When ordered Si0.5Sn0.5 (P3m1) is calculated with HSE06, the average volume per atom is 27 Å³/atom.
When ScZrNO2 (Imma) is calculated with PBEsol0, the calculated direct band gap is 1.893 eV and the median photon energy hν for optical transitions is 7.083 eV.